Calculated properties

[DFT-PBE] Ga₂GeO₅ in C2/m, no. 12, compare: mixture: PBE band gap = 2.41 eV
[DFT-PBE] Al₂LuSi₂ in P3̄m1, no. 164, compare: mixture: PBE band gap = 0.00 eV